crystal, space group, system, functional, result
In2AlGaS4, I-42m, -, GGA-PBEsol, cell volume per atom 22 A^3/atom
LaRh2Si2N, I4/mmm, +3% biaxial strain in the (100) plane, HISS, lowest optical phonon frequency at Γ (imaginary shown as negative) 101.0 cm^-1
Ag2AuTlTiS4, P-42m, -, GGA-PBEsol, directionally averaged hole effective mass (harmonic mean) 0.578 m_0; Voigt–Reuss–Hill shear modulus 7.80 GPa; aggregate Young's modulus Y (VRH) 22.18 GPa; ω_max(Γ) of the simulation cell 393.9 cm^-1; Poisson's ratio (Voigt–Reuss–Hill average) 0.422; longitudinal acoustic velocity (polycrystalline average) 3.100 km/s
BaPdZn2, R-3m, on the lattice of BaCuZn2, SCAN, theoretical energy band gap 0.0 eV